DFT results

glassy Ga2O3, Ga atom (bonded to 5 O; 3.58 Å from the defect) at an O vacancy (charge +2; the missing O was bonded to 3 Ga; nearest metals Ga at 1.9 Å, Ga at 1.9 Å, Ga at 2.0 Å, Ga at 3.1 Å and Ga at 3.2 Å)
functional: r²SCAN
remark: not checked against measurements; a learned potential made the glass; without the cell's charged background, about 0.2 eV higher per unit of positive charge; with the core hole its sign may differ
Ga 1s binding energy shift in the initial-state approximation, relative to the Ga mean in the pristine film: -0.14 eV
initial-state chemical shift of the Ga 1s XPS binding energy from the same atom's defect-free value: 0.06 eV

a-InZnO (In:Zn = 1:2), In atom (bonded to 6 O at 2.08 to 2.31 Å), quenched structure 5, no defects
functional: HSE06 on r2SCAN geometries
remark: such values missed their lab check, which had only other elements; a learned potential made the glass
nuclear quadrupole interaction constant C_Q(¹¹⁵In): 205 MHz

ZnO, N_O center, orientation-averaged, defect charge +1, spin moment 2 μB, neglecting scattering by free electrons and holes
functional: PBEsol (partly with r2SCAN force constants) + T-matrix and Boltzmann transport
remark: the same calculation in r2SCAN missed its lab check on dopants that give free carriers; the defect's scattering is probably a little low; leaves out scattering by the defect's spin or reorientation; from a small supercell, whose images affect the defect strongly; sensitive to a small gap between the defect's levels
phononic thermal conductivity at 300 K with 1 × 10¹⁷ defects per cubic centimeter: 46.4 W m-1 K-1
lattice thermal conductivity κL (300 K, 1e18 defects/cm³): 46.2 W m-1 K-1
phonon contribution to the thermal conductivity at 300 K with 1 × 10¹⁹ defects per cm³: 44.5 W m-1 K-1
lattice contribution to the thermal conductivity at 300 K with 1 × 10²⁰ defects per cm³: 34.6 W m-1 K-1
lattice part of the thermal conductivity at 300 K with 1 × 10²¹ defects per cm³: 15.9 W m-1 K-1

the reaction Ir(MeCp)(cod)* → Ir(cyclo[CCH2CH2CHCHCH2CH2CH])(MeCp)* + H* on Ir(111) precovered with 7.4 O per nm², 1.61 nm² cell, cod: 1,5-cyclooctadiene
functional: rev-vdW-DF2
remark: this method missed its lab check on clean surfaces' barriers; any barrier to entering the layer is left out
transition-state level on the energy profile, with the gas-phase reactant as zero: 0.01 eV

DB_As (back bonds to two Ga) near the interface between Al2O3 and (001)-oriented GaAs with As termination, 0.7 Å into the GaAs from interface 1, the upper As-terminated (001) face of GaAs against Al2O3, total charge -1, reaction: As-H + H in a bond of the channel → bare As + H2
functional: HISS
remark: one path at one site in one model; the bonds that change differ from those named; the H2 is bound to the site; an end point may not be fully relaxed; the path dips below its end; not checked against measurements
energy difference between final and initial states, E_f − Ei: 1.17 eV

p(2×2)-reconstructed Si(100) (initially bare, buckled dimers) after an uptake of 13.5 F atoms nm⁻², one impact of a neutral 25 eV H atom, incidence ⊥ surface, F 0.72 Å off the incident axis at height 1.0 Å, Si 1.81 Å off it at depth 0.2 Å, slab T = 0 K, depth from the top host atom (+ below, − above)
functional: r2SCAN molecular dynamics
remark: one trajectory, not a mean
ΔPE at 44.7 fs: 1.90 eV
ΔPE at 86 fs: 1.26 eV

initially bare amorphous Al2O3, after replacing 7.2 O per nm² by S, 1.11 nm² cell
functional: HSE06//r2SCAN+rVV10
remark: a rebuilt layer, which a real surface needn't reach; one patch of a glass that a learned potential made
VBM of the upper half of the slab vs. vacuum: -7.36 eV
LUMO level of the upper half of the slab relative to vacuum: -3.60 eV

P2O5-SiO2 glass with an atomic ratio Si:P of 8:1 (model composition Si32P4O74), reaction P-O + H2S → P-SH + H-O of one molecule with one P-O bond, one representative bond, r = 1.55 Å, attacked atom P (neighbors O ×4), leaving atom O (neighbors P ×1, Si ×1, bond angle 152°)
functional: PBE0-D3(BJ) on r2SCAN+rVV10 geometries
remark: the glass is a bond-switching model
computed electronic gap of the cell at k = 0 before the gas molecule enters: 7.79 eV
computed Γ–Γ gap of the periodic cell at the reactant-complex geometry: 6.20 eV
computed cell bandgap at the Γ point after the reaction: 7.02 eV

Ni(CH2CHCH2)* + O* -> Ni* + CH2CHCH2O* on nickel(111)
functional: harmonic transition-state theory on rev-vdW-DF2
remark: this method missed its lab check on barriers; only an estimate, as no saddle converged
log10(kf/s⁻¹) at 200 °C, per site at unit coverages: -3.5
log10(kf/s⁻¹) at 300 °C, per site at unit coverages: -0.8
log10(kf/s⁻¹) at 400 °C, per site at unit coverages: 1.1
log10 of the reverse rate constant in s⁻¹ at 300 °C, per site at unit coverages: 7.4

hydroxylated monoclinic ZrO2(-111) surface (4.5 bridging OH/nm²), C atom (in C11H19O2; bonded to O and 2 C; one of 2 alike) of reacted 2,2,6,6-tetramethyl-3,5-heptanedione (enol) (split into C11H19O2 (on Zr) and H (on O)), surface coverage 0.56 nm⁻²
functional: PBEsol ΔSCF on r2SCAN+rVV10 geometries
remark: its lab check passed, but had no case like this; other products may be lower; less sure, as electrons probably drifted into a level that the hole pulls down
C 1s binding energy (referenced to the vacuum level of the adsorbate-free surface, calibrated to one measured line): 291.45 eV

a-SiO2 (4.1 OH/nm²), band of the torsion of OH bonded to Si (mixed with the motion of the slab's own bonds; skeletal bend at Si bonded to four O; the higher in wavenumber of 2 such; one mode per cell) at the reacting site after the step O-H* + SiMe3(OEt) → O-SiMe2(OEt)* + CH4, computational cell 1.5 nm² in area
functional: GGA-PBEsol
remark: not checked against measurements; one small patch, and a learned potential made the glass; the product may have lower forms; less sure, as it couples to atoms that were held
out-of-plane IR intensity per cell: 0.3 km/mol

antipolar Pbca phase of ZrO2 with 6.25% cation-site Y and 3.12% anion-site H substitution, σ = 0, single SQS configuration, Zr30Y2O62H2
functional: HSE06 on r2SCAN+rVV10 geometries
remark: not checked against measurements
computed band gap (counting any defect levels): 5.35 eV